Simulation summary

TaMoS2Se2 (space group P-6m2), neutral V_S defect, 24-atom supercell by SCAN => density of states within about 0.4 eV of the Fermi level 0.194 states/eV per atom
AgLi2Pt9 (space group P-3m1) by r²SCAN => density 17.57 g/cm³, mean distance to the nearest neighbour 2.727 Å, lattice constant a 5.504 Å, lattice constant c 6.764 Å, mean distance from Ag to its 12 nearest neighbours 2.775 Å, mean distance from Li to its 12 nearest neighbours 2.745 Å